Relaxed structures from a DFT study of Ca on Ga's site next to Ti on Ga's site in Ga2O3 (C2/m)

They can include metastable forms and reference structures, such as a clean host or a free molecule. Learned potentials proposed many of the starting structures, and made any amorphous part.

A periodic cell (CaGa66O102Ti, charge +1, net moment 1 μB), relaxed in HSE06:
170
Lattice="-3.3664 -4.563 -11.2802 -1.3865 -12.168 5.6401 -10.8923 6.084 -5.6401" pbc="T T T"
Ga -13.559 1.513 -15.262
O -13.084 -4.569 -13.489
O -13.097 -1.52 -13.487
O -13.081 1.531 -13.492
Ga -10.207 -3.053 -12.942
Ga -10.191 -0.007 -12.949
O -9.21 -4.573 -12.658
O -9.221 -1.536 -12.635
Ga -13.436 -6.087 -12.336
Ga -13.428 -3.044 -12.336
Ga -13.412 0.009 -12.334
O -11.541 -6.099 -11.651
O -5.408 -4.57 -11.645
O -11.554 -3.04 -11.649
O -11.535 0.002 -11.649
O -13.608 -7.611 -10.933
O -7.454 -6.09 -10.949
O -13.611 -4.563 -10.934
O -7.463 -3.062 -10.913
O -13.601 -1.516 -10.924
Ga -11.755 -10.675 -10.262
Ga -11.74 -4.542 -10.264
Ga -11.739 -7.605 -10.242
Ga -5.57 -6.089 -10.226
Ga -5.555 -3.052 -10.238
Ga -11.726 -1.51 -10.235
Ga -11.721 1.526 -10.226
O -9.831 -4.53 -9.958
Ga -8.877 -9.176 -9.876
O -3.662 -6.092 -9.902
O -9.816 -1.515 -9.897
O -9.808 1.512 -9.92
O -9.79 -7.604 -9.824
Ga -8.831 -6.037 -9.735
Ga -8.826 -3.026 -9.655
Ga -8.832 -0.001 -9.591
O -12.063 -12.18 -9.075
O -12.093 -9.155 -9.131
O -12.094 -6.053 -9.127
O -5.894 -4.563 -9.082
O -12.065 -3.034 -9.079
O -5.909 -1.544 -9.063
O -12.059 0.006 -9.073
O -12.031 3.056 -9.071
O -5.956 -7.608 -9.035
O -8.309 -9.455 -8.075
O -8.331 -5.778 -7.975
O -8.381 -12.232 -7.814
O -8.41 -3.008 -7.843
O -8.359 0.014 -7.828
Ga -5.458 -13.691 -7.296
Ga -5.433 -10.658 -7.292
Ga -11.704 -9.151 -7.343
Ga -5.378 -7.599 -7.272
Ga -11.724 -6.066 -7.341
Ga -5.42 -4.552 -7.316
Ga -11.634 -3.017 -7.304
Ga -5.453 -1.518 -7.291
Ga -11.603 0.011 -7.297
Ga -11.585 3.047 -7.294
O -10.588 -10.62 -7.059
O -10.83 -7.602 -7.111
O -4.455 -12.178 -7.023
O -4.434 -9.145 -7.024
O -4.427 -6.06 -7.021
O -10.632 -4.564 -7.027
O -4.452 -3.029 -7.007
O -10.62 -1.514 -7.007
O -10.608 1.523 -7.001
O -10.6 4.566 -7.014
Ga -8.69 -13.75 -6.676
Ca -8.722 -7.621 -6.745
Ti -8.71 -4.527 -6.734
Ga -2.551 -3.039 -6.679
Ga -8.693 1.541 -6.677
Ga -8.711 -10.801 -6.555
Ga -8.716 -1.463 -6.645
O -6.794 -13.706 -5.99
O -6.79 -10.675 -6.017
O -12.964 -9.15 -5.983
O -12.974 -6.049 -5.979
O -6.794 -4.522 -6.045
O -6.809 -1.519 -6.007
O -6.799 1.52 -5.999
O -6.642 -7.605 -5.92
O -2.709 -4.566 -5.283
O -8.87 -2.995 -5.284
O -2.705 -1.517 -5.277
O -8.859 0.012 -5.265
O -8.853 3.037 -5.278
O -8.855 -12.237 -5.231
O -8.826 -9.314 -5.23
O -8.84 -5.882 -5.246
Ga -6.932 -12.197 -4.563
Ga -6.937 -9.142 -4.583
Ga -13.079 -7.599 -4.594
Ga -6.932 -6.096 -4.587
Ga -6.947 -3.023 -4.6
Ga -6.959 0.007 -4.588
Ga -6.965 3.036 -4.594
O -5.033 -15.216 -4.266
O -5.025 -12.185 -4.267
O -11.135 -7.597 -4.315
O -5.031 -6.08 -4.251
O -11.206 -4.536 -4.278
O -5.039 -3.037 -4.274
O -11.211 -1.499 -4.262
O -5.05 -0.004 -4.27
O -11.194 1.53 -4.255
O -5.028 -9.146 -4.247
Ga -4.038 -13.702 -3.972
Ga -4.04 -10.662 -3.97
Ga -10.191 -9.146 -3.982
Ga -4.054 -7.613 -3.99
Ga -10.203 -6.045 -3.979
Ga -4.049 -4.559 -3.997
Ga -10.219 -3.02 -3.98
Ga -4.051 -1.518 -3.996
Ga -10.205 0.009 -3.971
Ga -10.186 3.043 -3.979
O -7.262 -4.548 -3.462
O -7.254 -10.673 -3.426
O -7.331 -7.608 -3.435
O -7.293 -1.521 -3.441
O -7.302 1.517 -3.433
O -3.569 -13.686 -2.198
O -3.589 -10.654 -2.192
O -9.747 -9.126 -2.207
O -3.592 -7.615 -2.209
O -9.736 -6.071 -2.212
O -3.57 -4.563 -2.23
O -9.73 -3.04 -2.218
O -3.581 -1.529 -2.225
O -3.59 1.494 -2.21
Ga -6.847 -7.597 -1.662
Ga -6.844 -4.557 -1.69
Ga -6.837 -1.527 -1.671
Ga -6.834 -10.645 -1.647
O -5.851 -12.17 -1.359
O -5.857 -9.116 -1.366
O -5.848 -6.074 -1.382
O -11.99 -4.56 -1.377
O -5.846 -3.046 -1.339
Ga -10.079 -7.601 -1.065
Ga -3.921 -6.092 -1.087
Ga -10.078 -4.556 -1.056
Ga -3.91 -3.045 -1.095
Ga -3.922 -0.019 -1.067
Ga -3.952 -12.168 -1.03
Ga -3.95 -9.128 -1.041
O -2.062 -9.113 -0.358
O -8.2 -7.612 -0.376
O -2.051 -6.078 -0.356
O -8.172 -4.554 -0.378
O -2.038 -3.039 -0.35
O -10.253 -6.095 0.342
O -4.079 -4.556 0.295
O -4.116 -10.631 0.372
O -4.112 -7.588 0.375
Ga -2.232 -7.594 1.049
Ga -2.23 -10.635 1.061
Ga -2.201 -4.549 1.05
O -6.477 -6.133 1.317
O -6.444 -9.131 1.38
Ga -5.458 -10.649 1.661
Ga -5.445 -7.622 1.685
O -2.53 -12.17 2.208
O -2.566 -9.111 2.213
O -2.588 -6.052 2.221
Ga -2.082 -12.166 3.983

A periodic cell (CaGa66O102Ti), relaxed in HSE06:
170
Lattice="-3.3664 -4.563 -11.2802 -1.3865 -12.168 5.6401 -10.8923 6.084 -5.6401" pbc="T T T"
Ga -13.545 1.52 -15.258
O -13.092 -4.57 -13.491
O -13.105 -1.522 -13.485
O -13.085 1.53 -13.483
Ga -10.212 -3.055 -12.944
Ga -10.205 -0.014 -12.944
O -9.213 -4.572 -12.66
O -9.228 -1.54 -12.641
Ga -13.443 -6.089 -12.333
Ga -13.445 -3.047 -12.335
Ga -13.424 0.005 -12.327
O -11.542 -6.095 -11.655
O -11.561 -3.042 -11.653
O -5.403 -4.565 -11.644
O -11.552 -0.01 -11.644
O -13.598 -7.609 -10.929
O -7.452 -6.08 -10.942
O -13.615 -4.562 -10.931
O -7.463 -3.059 -10.913
O -13.611 -1.524 -10.921
Ga -11.726 -10.671 -10.254
Ga -11.74 -4.545 -10.267
Ga -11.711 -7.614 -10.238
Ga -5.559 -6.084 -10.224
Ga -5.55 -3.041 -10.243
Ga -11.726 -1.51 -10.239
Ga -11.72 1.526 -10.226
O -9.831 -4.532 -9.961
O -3.648 -6.081 -9.906
O -9.812 -1.511 -9.904
O -9.817 1.513 -9.9
O -9.779 -7.619 -9.832
Ga -8.805 -9.195 -9.657
Ga -8.841 -6.051 -9.737
Ga -8.826 -3.026 -9.655
Ga -8.81 0.006 -9.625
O -12.07 -12.184 -9.076
O -12.094 -9.156 -9.124
O -12.089 -6.055 -9.128
O -5.883 -4.553 -9.083
O -12.06 -3.035 -9.082
O -5.91 -1.532 -9.073
O -12.069 0.004 -9.076
O -12.041 3.054 -9.066
O -5.921 -7.589 -9.043
O -8.22 -9.399 -7.971
O -8.324 -5.773 -7.98
O -8.366 -12.238 -7.842
O -8.41 -3.011 -7.844
O -8.359 0.014 -7.845
Ga -5.45 -13.691 -7.297
Ga -5.463 -10.656 -7.303
Ga -11.686 -9.161 -7.336
Ga -5.402 -7.603 -7.268
Ga -11.724 -6.067 -7.34
Ga -5.414 -4.55 -7.315
Ga -11.625 -3.018 -7.308
Ga -5.452 -1.513 -7.303
Ga -11.605 0.011 -7.305
Ga -11.591 3.046 -7.291
O -10.841 -7.599 -7.088
O -4.458 -12.174 -7.019
O -10.628 -10.647 -7.029
O -4.45 -9.146 -7.023
O -4.433 -6.064 -7.017
O -10.629 -4.567 -7.028
O -4.45 -3.024 -7.009
O -10.616 -1.513 -7.02
O -10.61 1.522 -7.007
O -10.6 4.563 -7.011
Ca -8.712 -7.65 -6.771
Ga -8.694 -13.719 -6.676
Ga -8.686 -10.705 -6.689
Ti -8.703 -4.54 -6.731
Ga -2.55 -3.037 -6.672
Ga -8.711 -1.464 -6.658
Ga -8.695 1.536 -6.685
O -6.788 -13.714 -5.996
O -6.769 -10.698 -5.986
O -12.967 -9.149 -5.978
O -12.975 -6.046 -5.976
O -6.789 -4.515 -6.045
O -6.805 -1.515 -6.014
O -6.801 1.516 -6
O -6.637 -7.584 -5.896
O -8.851 -12.214 -5.274
O -2.714 -4.563 -5.275
O -8.857 -2.999 -5.287
O -2.706 -1.514 -5.27
O -8.86 0.011 -5.273
O -8.853 3.036 -5.277
O -8.82 -9.303 -5.205
O -8.834 -5.876 -5.241
Ga -6.945 -12.176 -4.591
Ga -6.952 -9.144 -4.582
Ga -13.078 -7.604 -4.592
Ga -6.93 -6.1 -4.575
Ga -6.943 -3.028 -4.599
Ga -6.959 0.007 -4.596
Ga -6.97 3.036 -4.593
O -5.024 -15.211 -4.262
O -5.027 -12.187 -4.256
O -11.141 -7.601 -4.3
O -11.198 -4.545 -4.277
O -5.035 -3.034 -4.274
O -11.181 -1.519 -4.285
O -5.049 -0.003 -4.265
O -11.189 1.532 -4.269
O -5.036 -9.141 -4.236
O -5.027 -6.072 -4.242
Ga -4.03 -13.696 -3.97
Ga -4.051 -10.66 -3.97
Ga -10.185 -9.149 -3.98
Ga -4.06 -7.61 -3.981
Ga -10.196 -6.056 -3.979
Ga -4.046 -4.555 -3.976
Ga -10.201 -3.033 -3.981
Ga -4.049 -1.515 -3.982
Ga -10.212 0.007 -3.976
Ga -10.19 3.044 -3.979
O -7.259 -10.674 -3.414
O -7.333 -7.606 -3.423
O -7.251 -4.547 -3.448
O -7.294 -1.52 -3.446
O -7.307 1.513 -3.435
O -3.569 -13.683 -2.192
O -3.589 -10.652 -2.192
O -9.749 -9.125 -2.2
O -3.592 -7.609 -2.203
O -9.736 -6.076 -2.209
O -3.579 -4.557 -2.208
O -9.728 -3.043 -2.215
O -3.585 -1.528 -2.212
O -3.596 1.503 -2.204
Ga -6.844 -7.6 -1.657
Ga -6.826 -4.558 -1.667
Ga -6.841 -1.525 -1.675
Ga -6.833 -10.645 -1.644
O -5.85 -12.17 -1.35
O -5.854 -9.119 -1.36
O -5.843 -6.082 -1.388
O -11.982 -4.562 -1.373
O -5.845 -3.035 -1.348
Ga -10.077 -7.602 -1.058
Ga -3.927 -6.086 -1.054
Ga -3.92 -3.048 -1.056
Ga -3.922 -0.011 -1.061
Ga -3.952 -12.165 -1.025
Ga -3.945 -9.122 -1.04
Ga -10.069 -4.559 -1.05
O -2.052 -9.12 -0.362
O -8.196 -7.614 -0.372
O -2.048 -6.083 -0.369
O -8.173 -4.555 -0.379
O -2.039 -3.034 -0.347
O -10.241 -6.094 0.346
O -4.09 -4.56 0.339
O -4.114 -10.631 0.377
O -4.102 -7.602 0.37
Ga -2.208 -7.605 1.042
Ga -2.223 -10.641 1.061
Ga -2.215 -4.557 1.065
O -6.46 -6.125 1.312
O -6.449 -9.135 1.372
Ga -5.457 -10.646 1.667
Ga -5.45 -7.619 1.667
O -2.529 -12.173 2.211
O -2.546 -9.122 2.209
O -2.498 -6.094 2.192
Ga -2.076 -12.166 3.986

A periodic cell (CaGa66O102Ti, charge +1, net moment 1 μB), relaxed in DD-r2SCAN (26.5% exact exchange):
170
Lattice="-3.3153 -4.5262 -11.2031 -1.3831 -12.0698 5.6015 -10.7797 6.0349 -5.6015" pbc="T T T"
Ga -13.401 1.503 -15.154
O -12.929 -4.531 -13.394
O -12.943 -1.505 -13.393
O -12.927 1.522 -13.397
Ga -10.094 -3.027 -12.852
Ga -10.078 -0.005 -12.858
O -9.099 -4.535 -12.571
O -9.11 -1.522 -12.549
Ga -13.286 -6.037 -12.247
Ga -13.278 -3.017 -12.249
Ga -13.262 0.011 -12.247
O -11.408 -6.048 -11.564
O -5.334 -4.532 -11.559
O -11.423 -3.012 -11.564
O -11.404 0.004 -11.564
O -13.463 -7.548 -10.859
O -7.368 -6.041 -10.874
O -13.466 -4.524 -10.861
O -13.458 -1.502 -10.852
O -7.376 -3.038 -10.84
Ga -11.63 -10.589 -10.189
Ga -11.614 -7.541 -10.166
Ga -5.503 -6.04 -10.153
Ga -11.613 -4.503 -10.192
Ga -5.486 -3.026 -10.166
Ga -11.6 -1.495 -10.165
Ga -11.595 1.516 -10.154
O -9.724 -4.49 -9.884
Ga -8.783 -9.101 -9.82
O -3.613 -6.041 -9.828
O -9.71 -1.499 -9.825
O -9.701 1.502 -9.847
O -9.685 -7.54 -9.747
Ga -8.729 -5.985 -9.664
Ga -8.722 -2.997 -9.586
Ga -8.728 0.002 -9.523
O -11.973 -9.081 -9.065
O -11.976 -6.001 -9.063
O -11.945 -12.081 -9.01
O -5.894 -7.547 -8.97
O -5.829 -4.524 -9.017
O -11.946 -3.006 -9.016
O -5.845 -1.531 -8.998
O -11.938 0.008 -9.008
O -11.912 3.033 -9.005
O -8.211 -9.384 -8.028
O -8.223 -5.727 -7.922
O -8.28 -12.132 -7.759
O -8.306 -2.973 -7.79
O -8.257 0.018 -7.774
Ga -11.589 -9.08 -7.29
Ga -11.613 -6.012 -7.29
Ga -5.359 -4.513 -7.264
Ga -11.521 -2.987 -7.254
Ga -5.399 -13.58 -7.244
Ga -5.371 -10.573 -7.242
Ga -5.317 -7.537 -7.221
Ga -5.395 -1.503 -7.239
Ga -11.486 0.014 -7.246
Ga -11.469 3.025 -7.242
O -10.726 -7.538 -7.06
O -4.397 -12.08 -6.975
O -10.474 -10.534 -7.015
O -4.378 -9.071 -6.977
O -4.371 -6.009 -6.973
O -10.524 -4.523 -6.982
O -4.396 -3.002 -6.959
O -10.506 -1.499 -6.96
O -10.494 1.513 -6.955
O -10.486 4.531 -6.966
Ca -8.628 -7.558 -6.711
Ti -8.615 -4.484 -6.683
Ga -8.594 -13.638 -6.628
Ga -2.515 -3.012 -6.629
Ga -8.62 -1.446 -6.6
Ga -8.598 1.532 -6.629
Ga -8.618 -10.716 -6.507
O -6.713 -10.59 -5.973
O -6.713 -4.482 -5.994
O -6.732 -1.503 -5.96
O -6.722 1.51 -5.953
O -6.717 -13.595 -5.943
O -12.83 -9.075 -5.934
O -6.565 -7.544 -5.875
O -12.841 -5.997 -5.929
O -8.765 -12.14 -5.196
O -8.736 -9.24 -5.198
O -8.749 -5.837 -5.21
O -2.678 -4.528 -5.248
O -8.779 -2.968 -5.247
O -2.674 -1.502 -5.241
O -8.769 0.015 -5.23
O -8.763 3.015 -5.245
Ga -6.866 -9.067 -4.552
Ga -12.95 -7.536 -4.56
Ga -6.862 -6.047 -4.554
Ga -6.874 -2.996 -4.565
Ga -6.888 0.01 -4.555
Ga -6.894 3.013 -4.562
Ga -6.86 -12.098 -4.53
O -11.027 -7.534 -4.278
O -4.98 -15.091 -4.231
O -4.971 -12.085 -4.233
O -4.975 -9.071 -4.213
O -4.98 -6.029 -4.216
O -11.095 -4.498 -4.243
O -4.986 -3.01 -4.238
O -11.098 -1.486 -4.228
O -4.998 -0.002 -4.236
O -11.083 1.519 -4.221
Ga -10.084 -9.069 -3.954
Ga -4.005 -7.551 -3.96
Ga -4 -4.521 -3.966
Ga -4.001 -1.503 -3.964
Ga -10.078 3.02 -3.95
Ga -3.988 -13.59 -3.941
Ga -3.989 -10.575 -3.939
Ga -10.097 -5.996 -3.948
Ga -10.111 -2.994 -3.948
Ga -10.097 0.011 -3.941
O -7.188 -10.586 -3.401
O -7.264 -7.545 -3.409
O -7.196 -4.509 -3.436
O -7.226 -1.506 -3.413
O -7.235 1.507 -3.407
O -3.523 -13.573 -2.18
O -3.542 -10.566 -2.174
O -9.643 -9.05 -2.192
O -3.547 -7.552 -2.193
O -9.631 -6.02 -2.194
O -3.525 -4.524 -2.212
O -9.623 -3.015 -2.199
O -3.536 -1.514 -2.207
O -3.545 1.483 -2.193
Ga -6.784 -4.518 -1.677
Ga -6.775 -1.513 -1.657
Ga -6.773 -10.556 -1.635
Ga -6.784 -7.534 -1.649
O -5.793 -12.069 -1.35
O -5.798 -9.04 -1.358
O -5.789 -6.022 -1.372
O -11.872 -4.522 -1.368
O -5.787 -3.021 -1.327
Ga -9.98 -7.538 -1.056
Ga -3.88 -6.043 -1.078
Ga -3.868 -3.019 -1.084
Ga -3.881 -0.017 -1.055
Ga -3.913 -12.067 -1.018
Ga -3.91 -9.052 -1.03
Ga -9.98 -4.518 -1.044
O -8.12 -7.549 -0.368
O -8.09 -4.515 -0.367
O -2.04 -9.036 -0.348
O -2.028 -6.027 -0.348
O -2.016 -3.013 -0.341
O -10.161 -6.044 0.338
O -4.043 -4.518 0.293
O -4.082 -10.543 0.368
O -4.077 -7.524 0.37
Ga -2.213 -7.529 1.046
Ga -2.184 -4.513 1.046
Ga -2.213 -10.547 1.056
O -6.424 -6.086 1.313
O -6.388 -9.055 1.376
Ga -5.405 -10.561 1.653
Ga -5.392 -7.559 1.676
O -2.519 -12.07 2.196
O -2.553 -9.035 2.201
O -2.572 -6.004 2.208
Ga -2.074 -12.067 3.958

A periodic cell (CaGa66O102Ti), relaxed in DD-r2SCAN (26.5% exact exchange):
170
Lattice="-3.3153 -4.5262 -11.2031 -1.3831 -12.0698 5.6015 -10.7797 6.0349 -5.6015" pbc="T T T"
Ga -13.386 1.509 -15.154
O -12.937 -4.532 -13.4
O -12.95 -1.508 -13.395
O -12.932 1.52 -13.391
Ga -10.099 -3.029 -12.856
Ga -10.091 -0.014 -12.856
O -9.102 -4.533 -12.575
O -9.116 -1.527 -12.558
Ga -13.296 -3.021 -12.252
Ga -13.294 -6.038 -12.247
Ga -13.275 0.006 -12.243
O -11.41 -6.044 -11.57
O -5.329 -4.527 -11.561
O -11.43 -3.015 -11.57
O -11.421 -0.008 -11.562
O -13.454 -7.546 -10.858
O -7.366 -6.03 -10.871
O -13.471 -4.524 -10.861
O -13.468 -1.51 -10.851
O -7.376 -3.033 -10.842
Ga -11.6 -10.583 -10.184
Ga -11.584 -7.552 -10.166
Ga -5.493 -6.032 -10.155
Ga -11.613 -4.507 -10.198
Ga -5.481 -3.015 -10.173
Ga -11.6 -1.496 -10.172
Ga -11.595 1.515 -10.157
O -9.723 -4.492 -9.889
O -9.672 -7.556 -9.759
O -3.6 -6.03 -9.836
O -9.705 -1.495 -9.835
O -9.711 1.502 -9.83
Ga -8.738 -6 -9.669
Ga -8.702 -9.12 -9.593
Ga -8.722 -2.998 -9.59
Ga -8.706 0.009 -9.559
O -11.974 -9.081 -9.061
O -11.969 -6.004 -9.066
O -11.949 -12.083 -9.014
O -5.858 -7.527 -8.983
O -5.817 -4.513 -9.02
O -11.941 -3.008 -9.021
O -5.847 -1.519 -9.011
O -11.948 0.005 -9.015
O -11.922 3.031 -9.004
O -8.114 -9.334 -7.922
O -8.214 -5.724 -7.93
O -8.264 -12.14 -7.788
O -8.306 -2.976 -7.794
O -8.259 0.018 -7.793
Ga -5.406 -10.569 -7.255
Ga -11.571 -9.089 -7.286
Ga -11.612 -6.014 -7.292
Ga -5.354 -4.512 -7.265
Ga -11.511 -2.989 -7.26
Ga -5.394 -1.499 -7.253
Ga -11.488 0.014 -7.257
Ga -5.391 -13.578 -7.247
Ga -5.343 -7.542 -7.221
Ga -11.475 3.024 -7.242
O -4.402 -12.074 -6.975
O -10.513 -10.56 -6.985
O -4.395 -9.072 -6.979
O -10.736 -7.535 -7.039
O -4.378 -6.014 -6.973
O -10.52 -4.526 -6.985
O -4.395 -2.997 -6.964
O -10.502 -1.499 -6.976
O -10.496 1.513 -6.963
O -10.486 4.528 -6.967
Ca -8.618 -7.589 -6.739
Ti -8.608 -4.497 -6.683
Ga -8.598 -13.608 -6.629
Ga -8.591 -10.62 -6.64
Ga -2.514 -3.011 -6.626
Ga -8.616 -1.447 -6.614
Ga -8.6 1.527 -6.64
O -6.711 -13.602 -5.951
O -6.707 -4.476 -5.996
O -6.729 -1.5 -5.969
O -6.724 1.507 -5.956
O -6.692 -10.612 -5.94
O -12.833 -9.075 -5.933
O -6.56 -7.523 -5.852
O -12.842 -5.994 -5.929
O -8.766 -2.972 -5.253
O -8.761 -12.115 -5.241
O -8.731 -9.23 -5.175
O -8.743 -5.833 -5.207
O -2.684 -4.526 -5.243
O -2.675 -1.5 -5.237
O -8.77 0.014 -5.241
O -8.764 3.014 -5.247
Ga -6.873 -12.077 -4.559
Ga -6.88 -9.069 -4.553
Ga -12.95 -7.541 -4.561
Ga -6.87 -3.001 -4.566
Ga -6.888 0.009 -4.565
Ga -6.897 3.014 -4.563
Ga -6.86 -6.05 -4.544
O -11.034 -7.539 -4.265
O -11.069 -1.506 -4.255
O -4.971 -15.087 -4.23
O -4.974 -12.088 -4.223
O -4.983 -9.067 -4.203
O -4.975 -6.021 -4.209
O -11.086 -4.508 -4.246
O -4.981 -3.007 -4.241
O -4.997 -0.001 -4.233
O -11.078 1.521 -4.238
Ga -10.079 -9.073 -3.955
Ga -4.011 -7.547 -3.954
Ga -10.09 -6.008 -3.951
Ga -10.093 -3.008 -3.951
Ga -3.998 -1.5 -3.954
Ga -10.082 3.021 -3.953
Ga -3.979 -13.585 -3.941
Ga -4.001 -10.573 -3.943
Ga -3.997 -4.516 -3.949
Ga -10.104 0.008 -3.949
O -7.193 -10.587 -3.391
O -7.266 -7.544 -3.399
O -7.185 -4.507 -3.423
O -7.228 -1.505 -3.422
O -7.24 1.504 -3.412
O -3.522 -13.57 -2.176
O -3.542 -10.565 -2.177
O -9.645 -9.05 -2.188
O -3.547 -7.547 -2.189
O -9.632 -6.025 -2.195
O -3.534 -4.518 -2.193
O -9.623 -3.017 -2.199
O -3.54 -1.514 -2.197
O -3.55 1.491 -2.19
Ga -6.764 -4.52 -1.655
Ga -6.778 -1.511 -1.664
Ga -6.771 -10.557 -1.634
Ga -6.781 -7.538 -1.646
O -5.794 -9.044 -1.353
O -5.783 -6.032 -1.381
O -11.865 -4.523 -1.368
O -5.791 -12.07 -1.344
O -5.786 -3.009 -1.34
Ga -9.978 -7.539 -1.051
Ga -3.882 -0.01 -1.053
Ga -3.913 -12.064 -1.016
Ga -3.905 -9.047 -1.033
Ga -3.887 -6.035 -1.047
Ga -9.971 -4.52 -1.041
Ga -3.88 -3.022 -1.048
O -2.031 -9.044 -0.356
O -8.116 -7.552 -0.367
O -2.025 -6.032 -0.364
O -8.093 -4.516 -0.371
O -2.017 -3.009 -0.341
O -10.148 -6.043 0.339
O -4.055 -4.522 0.333
O -4.08 -10.543 0.37
O -4.066 -7.538 0.364
Ga -2.189 -7.543 1.034
Ga -2.206 -10.554 1.054
Ga -2.197 -4.519 1.056
O -6.404 -6.074 1.306
O -6.392 -9.058 1.366
Ga -5.404 -10.557 1.656
Ga -5.396 -7.555 1.657
O -2.519 -12.074 2.197
O -2.533 -9.047 2.194
O -2.482 -6.045 2.175
Ga -2.069 -12.066 3.958

A periodic cell (CaGa66O102Ti), relaxed in r2SCAN:
170
Lattice="-3.3555 -4.5596 -11.2827 -1.3864 -12.1589 5.6413 -10.8701 6.0794 -5.6413" pbc="T T T"
Ga -13.509 1.52 -15.259
O -13.046 -4.565 -13.494
O -13.059 -1.52 -13.489
O -13.039 1.531 -13.485
Ga -10.193 -3.051 -12.95
Ga -10.186 -0.012 -12.951
O -9.188 -4.566 -12.667
O -9.203 -1.537 -12.65
Ga -13.413 -6.083 -12.336
Ga -13.415 -3.043 -12.34
Ga -13.394 0.006 -12.331
O -11.512 -6.088 -11.65
O -11.533 -3.037 -11.65
O -5.385 -4.56 -11.64
O -11.523 -0.008 -11.641
O -7.435 -6.074 -10.952
O -13.573 -7.601 -10.937
O -13.59 -4.557 -10.94
O -7.447 -3.056 -10.922
O -13.586 -1.521 -10.93
Ga -11.702 -10.661 -10.256
Ga -11.716 -4.541 -10.27
Ga -11.686 -7.608 -10.239
Ga -5.547 -6.077 -10.225
Ga -5.536 -3.037 -10.243
Ga -11.703 -1.508 -10.243
Ga -11.697 1.526 -10.228
O -9.812 -4.526 -9.957
O -3.639 -6.075 -9.903
O -9.793 -1.507 -9.902
O -9.797 1.514 -9.899
O -9.76 -7.614 -9.823
Ga -8.78 -9.189 -9.657
Ga -8.819 -6.046 -9.742
Ga -8.801 -3.021 -9.657
Ga -8.785 0.009 -9.625
O -12.062 -12.172 -9.079
O -12.086 -9.147 -9.125
O -12.081 -6.05 -9.131
O -5.883 -4.546 -9.083
O -12.053 -3.031 -9.086
O -5.913 -1.53 -9.075
O -12.06 0.005 -9.079
O -12.035 3.052 -9.068
O -5.924 -7.582 -9.046
O -8.178 -9.397 -7.976
O -8.284 -5.77 -7.992
O -8.328 -12.228 -7.843
O -8.375 -2.999 -7.849
O -8.324 0.016 -7.847
Ga -5.442 -13.679 -7.301
Ga -5.457 -10.646 -7.308
Ga -11.668 -9.153 -7.339
Ga -5.394 -7.597 -7.274
Ga -11.713 -6.062 -7.345
Ga -5.406 -4.545 -7.317
Ga -11.61 -3.013 -7.313
Ga -5.445 -1.51 -7.307
Ga -11.586 0.013 -7.31
Ga -11.573 3.045 -7.295
O -10.822 -7.59 -7.087
O -4.446 -12.163 -7.026
O -10.602 -10.636 -7.037
O -4.439 -9.139 -7.03
O -4.421 -6.059 -7.025
O -10.612 -4.562 -7.037
O -4.438 -3.019 -7.015
O -10.592 -1.511 -7.027
O -10.585 1.523 -7.014
O -10.576 4.561 -7.019
Ca -8.691 -7.642 -6.791
Ga -8.673 -13.707 -6.678
Ga -8.667 -10.696 -6.689
Ti -8.688 -4.536 -6.735
Ga -2.541 -3.033 -6.674
Ga -8.692 -1.46 -6.661
Ga -8.675 1.537 -6.689
O -6.77 -13.701 -5.991
O -6.752 -10.687 -5.981
O -12.938 -9.141 -5.973
O -12.948 -6.04 -5.968
O -6.765 -4.514 -6.032
O -6.787 -1.512 -6.01
O -6.783 1.518 -5.996
O -6.621 -7.578 -5.895
O -8.836 -12.203 -5.281
O -2.711 -4.559 -5.283
O -8.841 -2.992 -5.292
O -2.703 -1.511 -5.276
O -8.845 0.014 -5.28
O -8.838 3.037 -5.286
O -8.806 -9.29 -5.217
O -8.82 -5.878 -5.247
Ga -6.932 -12.165 -4.591
Ga -6.94 -9.133 -4.586
Ga -13.055 -7.597 -4.591
Ga -6.919 -6.091 -4.579
Ga -6.931 -3.025 -4.599
Ga -6.947 0.009 -4.596
Ga -6.956 3.036 -4.595
O -5.015 -15.197 -4.258
O -5.018 -12.177 -4.251
O -11.125 -7.595 -4.292
O -11.177 -4.542 -4.275
O -5.027 -3.03 -4.268
O -11.16 -1.517 -4.283
O -5.041 -0.001 -4.261
O -11.168 1.532 -4.266
O -5.028 -9.134 -4.231
O -5.019 -6.066 -4.237
Ga -4.015 -13.684 -3.967
Ga -4.038 -10.651 -3.968
Ga -10.16 -9.14 -3.981
Ga -4.047 -7.603 -3.98
Ga -10.172 -6.053 -3.977
Ga -4.033 -4.55 -3.974
Ga -10.175 -3.031 -3.978
Ga -4.036 -1.513 -3.98
Ga -10.188 0.008 -3.974
Ga -10.165 3.043 -3.979
O -7.263 -10.663 -3.416
O -7.335 -7.598 -3.426
O -7.256 -4.541 -3.447
O -7.296 -1.516 -3.447
O -7.31 1.515 -3.436
O -3.544 -13.67 -2.191
O -3.564 -10.643 -2.192
O -9.712 -9.117 -2.203
O -3.568 -7.603 -2.204
O -9.7 -6.07 -2.21
O -3.555 -4.552 -2.208
O -9.692 -3.039 -2.214
O -3.56 -1.526 -2.213
O -3.57 1.503 -2.205
Ga -6.836 -7.592 -1.662
Ga -6.817 -4.553 -1.669
Ga -6.832 -1.522 -1.679
Ga -6.826 -10.635 -1.649
O -5.838 -12.158 -1.356
O -5.842 -9.109 -1.366
O -5.829 -6.077 -1.392
O -11.958 -4.557 -1.379
O -5.832 -3.031 -1.349
Ga -10.056 -7.595 -1.06
Ga -3.919 -6.08 -1.056
Ga -10.049 -4.554 -1.05
Ga -3.911 -3.044 -1.057
Ga -3.913 -0.009 -1.063
Ga -3.945 -12.153 -1.024
Ga -3.937 -9.113 -1.041
O -2.046 -9.112 -0.355
O -8.178 -7.607 -0.367
O -2.041 -6.077 -0.364
O -8.155 -4.55 -0.371
O -2.032 -3.031 -0.341
O -10.226 -6.088 0.339
O -4.086 -4.555 0.334
O -4.111 -10.621 0.37
O -4.097 -7.594 0.364
Ga -2.204 -7.598 1.042
Ga -2.222 -10.631 1.064
Ga -2.212 -4.552 1.065
O -6.451 -6.119 1.318
O -6.44 -9.125 1.378
Ga -5.444 -10.636 1.67
Ga -5.435 -7.612 1.67
O -2.545 -12.162 2.213
O -2.559 -9.114 2.21
O -2.506 -6.09 2.19
Ga -2.079 -12.156 3.984
